Calculated properties

r2SCAN+rVV10 run on amorphous Zn–Sn–O (20 at.% Zn, 20 at.% Sn and 60 at.% O) (remark: a learned potential made the glass) finished: electronic contribution to the dielectric constant = 4.34, static dielectric constant (electronic + ionic) = 15.9
r2SCAN+rVV10 run on amorphous La0.53Zr0.4Ta0.07O1.77 (remark: a learned potential made the glass) finished: electronic contribution to the dielectric constant = 4.38, static dielectric constant (electronic + ionic) = 25.6
r2SCAN+rVV10 run on amorphous Zr0.61Ti0.39O2 (remark: a learned potential made the glass) finished: electronic contribution to the dielectric constant = 5.16, static dielectric constant (electronic + ionic) = 26.6
r2SCAN+rVV10 run on amorphous Sn54Zn46 oxide (remark: a learned potential made the glass) finished: electronic contribution to the dielectric constant = 4.33, static dielectric constant (electronic + ionic) = 15.4
r2SCAN+rVV10 run on amorphous Ge0.34As0.21Se0.45 (remark: a learned potential made the glass) finished: electronic contribution to the dielectric constant = 9.26, static dielectric constant (electronic + ionic) = 14.2
r2SCAN+rVV10 run on amorphous Si78P12La10 oxide (remark: a learned potential made the glass) finished: electronic contribution to the dielectric constant = 2.32, static dielectric constant (electronic + ionic) = 5.13
r2SCAN+rVV10 run on amorphous B-H-C-N (29 at.% H, 15 at.% C and 10 at.% N, balance B, mass density 1.851 g cm⁻³) (remark: a learned potential made the glass) finished: electronic contribution to the dielectric constant = 5.81, static dielectric constant (electronic + ionic) = 7.82
r2SCAN+rVV10 run on amorphous Al0.67Si0.17La0.16O1.585 (remark: a learned potential made the glass) finished: electronic contribution to the dielectric constant = 2.95, static dielectric constant (electronic + ionic) = 10.1
r2SCAN+rVV10 run on amorphous Zn0.47Sn0.37Ga0.16O1.45 (remark: a learned potential made the glass) finished: electronic contribution to the dielectric constant = 4.17, static dielectric constant (electronic + ionic) = 15.6
r2SCAN+rVV10 run on amorphous Ge0.43Si0.24Se0.33 (remark: a learned potential made the glass) finished: electronic contribution to the dielectric constant = 13.9, static dielectric constant (electronic + ionic) = 18.6
r2SCAN+rVV10 run on amorphous In28Zn28Ga26Al18 oxide (remark: a learned potential made the glass) finished: electronic contribution to the dielectric constant = 3.80, static dielectric constant (electronic + ionic) = 13.0
r2SCAN+rVV10 run on amorphous Si0.87Ca0.13O1.87 (remark: a learned potential made the glass) finished: electronic contribution to the dielectric constant = 2.25, static dielectric constant (electronic + ionic) = 4.83
r2SCAN+rVV10 run on amorphous Hf0.59Ta0.22Al0.19O2.015 (remark: a learned potential made the glass) finished: electronic contribution to the dielectric constant = 4.18, static dielectric constant (electronic + ionic) = 17.9
r2SCAN+rVV10 run on amorphous silicon aluminum oxynitride (Al/(Si+Al) = 0.11, N/(N+O) = 0.39) (remark: a learned potential made the glass) finished: electronic contribution to the dielectric constant = 2.97, static dielectric constant (electronic + ionic) = 6.36
r2SCAN+rVV10 run on amorphous aluminum yttrium oxynitride (Y/(Al+Y) = 0.47, N/(N+O) = 0.35) (remark: a learned potential made the glass) finished: electronic contribution to the dielectric constant = 4.05, static dielectric constant (electronic + ionic) = 15.6
r2SCAN+rVV10 run on amorphous Si0.31Te0.05Se0.64 (remark: a learned potential made the glass) finished: electronic contribution to the dielectric constant = 4.76, static dielectric constant (electronic + ionic) = 6.19
r2SCAN+rVV10 run on amorphous B66Ba17Si17 oxide (remark: a learned potential made the glass) finished: electronic contribution to the dielectric constant = 2.47, static dielectric constant (electronic + ionic) = 6.50
r2SCAN+rVV10 run on amorphous Si0.56Ti0.21Ca0.13B0.1O1.82 (remark: a learned potential made the glass) finished: electronic contribution to the dielectric constant = 2.68, static dielectric constant (electronic + ionic) = 6.95
r2SCAN+rVV10 run on amorphous silicon calcium boron oxynitride (Ca/(Si+Ca+B) = 0.39, B/(Si+Ca+B) = 0.1, N/(N+O) = 0.18) (remark: a learned potential made the glass) finished: electronic contribution to the dielectric constant = 2.83, static dielectric constant (electronic + ionic) = 8.30
r2SCAN+rVV10 run on amorphous Si50Al25Ti25 oxide (remark: a learned potential made the glass) finished: electronic contribution to the dielectric constant = 2.83, static dielectric constant (electronic + ionic) = 6.97
r2SCAN+rVV10 run on amorphous Si0.68Y0.24Sr0.08O1.8 (remark: a learned potential made the glass) finished: electronic contribution to the dielectric constant = 2.66, static dielectric constant (electronic + ionic) = 7.67
r2SCAN+rVV10 run on amorphous Ge0.23Sb0.23Te0.25Se0.29 (remark: a learned potential made the glass) finished: electronic contribution to the dielectric constant = 15.0, static dielectric constant (electronic + ionic) = 35.8
r2SCAN+rVV10 run on amorphous hafnium lanthanum silicon oxynitride (La/(Hf+La+Si) = 0.16, Si/(Hf+La+Si) = 0.08, N/(N+O) = 0.44) (remark: a learned potential made the glass) finished: electronic contribution to the dielectric constant = 5.32, static dielectric constant (electronic + ionic) = 23.3
r2SCAN+rVV10 run on amorphous Sb0.05Se0.95 (remark: a learned potential made the glass) finished: electronic contribution to the dielectric constant = 8.13, static dielectric constant (electronic + ionic) = 11.0